First-principles data

Compound  System  Functional  Remark  Result
substrate-free HfO<sub>2</sub> film 8 cation layers thick, cut parallel to the (110) plane of the tetragonal P42/nmc crystal  indexed to lattice parameters 3.6, 3.6 and 5.2 Å, clean slab with relaxed in-plane lattice vectors, areas of the bulk-truncated slab  HSE06 on r²SCAN+rVV10 geometries  not checked against measurements; the k-mesh can miss a band edge  electron affinity (from the bulk band edge, mean of both faces) 2.87 eV
unsupported (111) nanosheet comprising 5 cationic layers of m-ZrO<sub>2</sub> (P21/c)  bare slab subjected to a biaxial strain of -3%  r²SCAN+rVV10  not checked against measurements; the k-mesh can miss a band edge  electron affinity (from the bulk band edge, mean of both faces) 3.00 eV
freestanding (100)-oriented Hf<sub>0.5</sub>Zr<sub>0.5</sub>O<sub>2</sub> thin film 2 cation layers thick, cut from the ferroelectric orthorhombic Pca2_1 phase  polarized along c, alternating planes of hafnium and zirconium, 2 oxygen per 26 Å² of each face exchanged for 2 fluorine apiece  one-shot HSE06 on r²SCAN+rVV10 orbitals and geometries  not checked against measurements; the k-mesh can miss a band edge  electron affinity (from the bulk band edge, polarization's positive face) 4.72 eV; electron affinity (from the bulk band edge, polarization's negative face) 4.66 eV
freestanding anatase (I41/amd) TiO<sub>2</sub> (101) slab with 3 cation layers  clean surface  one-shot HSE06 on r²SCAN+rVV10 orbitals and geometries  not checked against measurements; one-shot gaps come out too wide in this compound; the k-mesh can miss a band edge  electron affinity (mean of both faces) 4.05 eV; calculated band gap (counting any surface states) 4.45 eV